Calculated properties

* 2D heterostructure Mg(OH)₂/GaSe: r²SCAN+rVV10 with HSE06 band edges electron barrier from the lower sheet into the upper 2.37 eV
* 2D heterostructure CdPSe₃/ZrS₂: r²SCAN+rVV10 with HSE06 band edges electron barrier from the lower sheet into the upper 1.10 eV
* 2D heterostructure ZrSeS/HfS₂: r²SCAN+rVV10 with HSE06 band edges electron barrier from the lower sheet into the upper -0.00442 eV
* 2D heterostructure BN/PdS₂: r²SCAN+rVV10 with HSE06 band edges electron barrier from the lower sheet into the upper 2.88 eV
* 2D heterostructure MgCl₂/ZrNBr: r²SCAN+rVV10 with HSE06 band edges electron barrier from the lower sheet into the upper 2.66 eV
* 2D heterostructure YOBr/Mo₀.₅W₀.₅Te₂: r²SCAN+rVV10 with HSE06 band edges electron barrier from the lower sheet into the upper 1.46 eV
* 2D heterostructure SnSe₂/WTe₂: r²SCAN+rVV10 with HSE06 band edges (remark: unreliable, as it has next to no gap) electron barrier from the lower sheet into the upper -1.15 eV
* CH on ZrSSe: r²SCAN+rVV10 with HSE06 band edges (remark: unreliable, as it has next to no gap) electron barrier from the lower sheet into the upper 3.51 eV
* 2D heterostructure ScOBr/Mo₀.₅W₀.₅Te₂: r²SCAN+rVV10 with HSE06 band edges electron barrier from the lower sheet into the upper 0.296 eV
* 2D heterostructure LaOI/Bi₂Se₃: r²SCAN+rVV10 with HSE06 band edges electron barrier from the lower sheet into the upper 2.90 eV
* 2D heterostructure CdBr₂/WSe₂: r²SCAN+rVV10 with HSE06 band edges electron barrier from the lower sheet into the upper -0.0133 eV
* 2D heterostructure CH/HfSe₂: r²SCAN+rVV10 with HSE06 band edges (remark: unreliable, as it has next to no gap) electron barrier from the lower sheet into the upper 3.56 eV
* 2D heterostructure phosphorene/Bi₂Te₂Se: r²SCAN+rVV10 with HSE06 band edges electron barrier from the lower sheet into the upper 1.16 eV
* 2D heterostructure LaOI/ZrS₂: r²SCAN+rVV10 with HSE06 band edges electron barrier from the lower sheet into the upper 2.53 eV
* 2D heterostructure HfS₂/Bi₂Se₃: r²SCAN+rVV10 with HSE06 band edges electron barrier from the lower sheet into the upper 0.561 eV
* 2D heterostructure LaOBr/GaS: r²SCAN+rVV10 with HSE06 band edges electron barrier from the lower sheet into the upper 1.15 eV